* ZrBeSi (space group P6$_{3}$/mmc, hexagonal): r²SCAN 11 component of the elastic stiffness tensor in Voigt notation 316 GPa, 12 component of the elastic stiffness tensor in Voigt notation 67.9 GPa, 13 component of the elastic stiffness tensor in Voigt notation 74.1 GPa, 33 component of the elastic stiffness tensor in Voigt notation 244 GPa, 44 component of the elastic stiffness tensor in Voigt notation 139 GPa
* Sc$_{2}$AuZn (space group P4/mmm, tetragonal): r²SCAN 11 component of the elastic stiffness tensor in Voigt notation 183 GPa, 12 component of the elastic stiffness tensor in Voigt notation 36.4 GPa, 13 component of the elastic stiffness tensor in Voigt notation 78.7 GPa, 33 component of the elastic stiffness tensor in Voigt notation 149 GPa, 44 component of the elastic stiffness tensor in Voigt notation 68.5 GPa, 66 component of the elastic stiffness tensor in Voigt notation 38.9 GPa
* CuCd(SeO$_{3}$)$_{2}$ (space group P2$_{1}$/c, monoclinic): r²SCAN 46 component of the elastic stiffness tensor in Voigt notation -2.8 GPa
* SrCa$_{5}$S$_{6}$ (space group C2/m, monoclinic): r²SCAN 11 component of the elastic stiffness tensor in Voigt notation 112 GPa, 12 component of the elastic stiffness tensor in Voigt notation 30.0 GPa, 13 component of the elastic stiffness tensor in Voigt notation 36.7 GPa, 22 component of the elastic stiffness tensor in Voigt notation 112 GPa, 23 component of the elastic stiffness tensor in Voigt notation 36.6 GPa, 33 component of the elastic stiffness tensor in Voigt notation 105 GPa
* Ba2Cu2AlF11 (space group P32): r²SCAN 15 component of the elastic stiffness tensor in Voigt notation 0.9 GPa
* La5AlSe4 (space group I4/m): r2SCAN+rVV10 16 component of the elastic stiffness tensor in Voigt notation 24.6 GPa
* Bi$_{2}$InCrO$_{6}$ (space group P2$_{1}$/c, monoclinic): r2SCAN+U 46 component of the elastic stiffness tensor in Voigt notation -1.1 GPa
* La$_{3}$InO$_{3}$ (space group C2/m, monoclinic): r²SCAN 46 component of the elastic stiffness tensor in Voigt notation 1.1 GPa
* Ca2ZnMoO6 (space group P21/c): r²SCAN 46 component of the elastic stiffness tensor in Voigt notation 2.3 GPa
* La4GeSbTe2 (space group P2/m): r2SCAN+rVV10 46 component of the elastic stiffness tensor in Voigt notation 20.5 GPa
* Ti(PO$_{4}$)F (space group C2/c, monoclinic): r²SCAN 44 component of the elastic stiffness tensor in Voigt notation 30.8 GPa, 55 component of the elastic stiffness tensor in Voigt notation 110 GPa, 66 component of the elastic stiffness tensor in Voigt notation 68.8 GPa, 15 component of the elastic stiffness tensor in Voigt notation -70.5 GPa, 25 component of the elastic stiffness tensor in Voigt notation 0.1 GPa, 35 component of the elastic stiffness tensor in Voigt notation 8.8 GPa
* Sc2Pt3Cu2 (space group C2/m): r²SCAN 44 component of the elastic stiffness tensor in Voigt notation 22.0 GPa, 55 component of the elastic stiffness tensor in Voigt notation 38.2 GPa, 66 component of the elastic stiffness tensor in Voigt notation 26.2 GPa, 15 component of the elastic stiffness tensor in Voigt notation -1.2 GPa, 25 component of the elastic stiffness tensor in Voigt notation 40.6 GPa, 35 component of the elastic stiffness tensor in Voigt notation 7.1 GPa
* Ru$_{3}$Al$_{2}$Si$_{3}$ (space group P$\bar{1}$, triclinic): r²SCAN 24 component of the elastic stiffness tensor in Voigt notation 21.7 GPa, 25 component of the elastic stiffness tensor in Voigt notation 2.9 GPa, 26 component of the elastic stiffness tensor in Voigt notation -14.4 GPa, 34 component of the elastic stiffness tensor in Voigt notation -2.2 GPa, 35 component of the elastic stiffness tensor in Voigt notation 0.8 GPa, 36 component of the elastic stiffness tensor in Voigt notation 10.6 GPa
* YMo$_{6}$Se$_{4}$S$_{4}$ (space group P1, triclinic): r²SCAN 45 component of the elastic stiffness tensor in Voigt notation 0.5 GPa, 46 component of the elastic stiffness tensor in Voigt notation -7.9 GPa, 56 component of the elastic stiffness tensor in Voigt notation 10.4 GPa
* Sr$_{2}$In$_{3}$Ge$_{2}$ (space group C2/m, monoclinic): r²SCAN 44 component of the elastic stiffness tensor in Voigt notation 32.7 GPa, 55 component of the elastic stiffness tensor in Voigt notation 15.4 GPa, 66 component of the elastic stiffness tensor in Voigt notation 22.8 GPa, 15 component of the elastic stiffness tensor in Voigt notation 1.6 GPa, 25 component of the elastic stiffness tensor in Voigt notation -9.7 GPa, 35 component of the elastic stiffness tensor in Voigt notation 6.1 GPa
* BiInTeS$_{2}$ (space group P2$_{1}$/m, monoclinic): r2SCAN+rVV10 46 component of the elastic stiffness tensor in Voigt notation -2.4 GPa